Simulation summary

Q: What does HSE06 give for C on O's site next to Ti on Hf's site in monoclinic HfO2 in P21/c (charge -1, spin 1/2, on the O site with 4 Hf at a mean 2.20 Å, about C1 symmetry, nucleus: O with 1 Ti at 2.02 Å and 2 Hf at 2.04 to 2.10 Å, 2.73 Å from the atom with the most spin) (remark: this charge is never the stable one)?
A: The ¹⁷O principal hyperfine coupling constant (smallest in magnitude) is -4.12 MHz, the ¹⁷O A-tensor eigenvalue of intermediate magnitude is -4.61 MHz, the ¹⁷O principal hyperfine coupling constant (largest in magnitude) is -11.4 MHz and the A<sub>iso</sub>^core(¹⁷O) is 1.62 MHz.

Q: What does HSE06 give for a substitutional nitrogen impurity at the oxygen site complexed with a substitutional nitrogen impurity at the oxygen site in α-quartz GeO<sub>2</sub> (charge +1, spin 1/2, about C1 symmetry, nucleus: O with 2 Ge at 1.73 to 1.75 Å, 2.72 Å from the atom with the most spin)?
A: The ¹⁷O principal hyperfine coupling constant (smallest in magnitude) is -17.8 MHz, the ¹⁷O A-tensor eigenvalue of intermediate magnitude is -18.1 MHz, the ¹⁷O principal hyperfine coupling constant (largest in magnitude) is -23.9 MHz and the A<sub>iso</sub>^core(¹⁷O) is 0.93 MHz.

Task: estimate the HSE06 result for a substitutional yttrium impurity at the zirconium site complexed with a substitutional scandium impurity at the hafnium site in HfZrO<sub>4</sub> in Pc (polar orthorhombic phase, Hf and Zr in alternate (001) planes, charge -1, spin 1/2, about C1 symmetry, nucleus: O with 2 Hf at 2.04 to 2.24 Å and 1 Zr at 2.18 Å, 2.45 Å from the atom with the most spin) (remark: this charge is never the stable one).
Answer: ¹⁷O principal hyperfine coupling constant (smallest in magnitude) -1.14 MHz, ¹⁷O A-tensor eigenvalue of intermediate magnitude -1.61 MHz, ¹⁷O principal hyperfine coupling constant (largest in magnitude) -79.7 MHz and A<sub>iso</sub>^core(¹⁷O) 22.3 MHz

Q: What does HSE06 give for a substitutional zirconium impurity at the yttrium site complexed with a substitutional calcium impurity at the yttrium site in cubic Y<sub>2</sub>O<sub>3</sub> in Ia-3 (charge +1, spin 1/2, on the Y site with 6 O at a mean 2.28 Å and the Y site with 6 O at a mean 2.28 Å, about C1 symmetry, nucleus: O with 3 Y at 2.24 to 2.29 Å and 1 Ca at 2.35 Å, 2.95 Å from the atom with the most spin)?
A: The ¹⁷O principal hyperfine coupling constant (smallest in magnitude) is 1.63 MHz, the ¹⁷O A-tensor eigenvalue of intermediate magnitude is 1.68 MHz, the ¹⁷O principal hyperfine coupling constant (largest in magnitude) is -11.4 MHz and the A<sub>iso</sub>^core(¹⁷O) is 3.56 MHz.

Task: estimate the HSE06 result for a substitutional gallium impurity at the zinc site complexed with a substitutional copper impurity at the zinc site in ZnO (charge +1, spin 1/2, about C1 symmetry, nucleus: O with 1 Cu at 1.92 Å and 3 Zn at 1.96 to 2.00 Å, 1.92 Å from the atom with the most spin).
Answer: ¹⁷O principal hyperfine coupling constant (smallest in magnitude) -2.95 MHz, ¹⁷O A-tensor eigenvalue of intermediate magnitude -3.66 MHz, ¹⁷O principal hyperfine coupling constant (largest in magnitude) -31.1 MHz and A<sub>iso</sub>^core(¹⁷O) 7.10 MHz

Task: estimate the HSE06 result for Ir on Ga's site in β-Ga2O3 in C2/m (charge +1, spin 1/2, on the Ga site with 6 O at a mean 2.00 Å, about Cs symmetry, nucleus: O with 2 Ga at 1.88 Å and 1 Ir at 1.95 Å, 1.95 Å from the atom with the most spin).
Answer: ¹⁷O principal hyperfine coupling constant (smallest in magnitude) 6.73 MHz, ¹⁷O A-tensor eigenvalue of intermediate magnitude 7.56 MHz, ¹⁷O principal hyperfine coupling constant (largest in magnitude) -59.1 MHz and A<sub>iso</sub>^core(¹⁷O) 18.0 MHz

Task: estimate the HSE06 result for N on O's site next to N on O's site in rutile SnO2 in P42/mnm (charge +1, spin 1/2, about C1 symmetry, nucleus: O with 3 Sn at 2.06 Å, 3.73 Å from the atom with the most spin) (remark: this charge is never the stable one).
Answer: ¹⁷O principal hyperfine coupling constant (smallest in magnitude) -4.84 MHz, ¹⁷O A-tensor eigenvalue of intermediate magnitude -4.99 MHz, ¹⁷O principal hyperfine coupling constant (largest in magnitude) -13.7 MHz and A<sub>iso</sub>^core(¹⁷O) 2.25 MHz

Task: estimate the HSE06 result for a substitutional lanthanum impurity at the aluminum site complexed with a substitutional germanium impurity at the aluminum site in corundum (Al<sub>2</sub>O<sub>3</sub>) (charge 0, spin 1/2, about C1 symmetry, nucleus: O with 3 Al at 1.82 to 1.97 Å and 1 Ge at 1.96 Å, 1.96 Å from the atom with the most spin) (remark: this charge is never the stable one).
Answer: ¹⁷O principal hyperfine coupling constant (smallest in magnitude) -94.9 MHz, ¹⁷O A-tensor eigenvalue of intermediate magnitude -95.2 MHz, ¹⁷O principal hyperfine coupling constant (largest in magnitude) -152 MHz and A<sub>iso</sub>^core(¹⁷O) 14.0 MHz